First-principles data

r2SCAN predicts that Hf3Co2Ru (P-3m1, #164) has a volume of 16.3 Å³/atom.